Calculations on Ag6LiInS4 [I222] with LAK (remark: doubtful: it includes the strain energy of another functional's geometry) yield a ΔH_mix relative to Ag3LiS2 (Ibam) and Ag3InS2 (Ibam) of 6.483 meV atom⁻¹.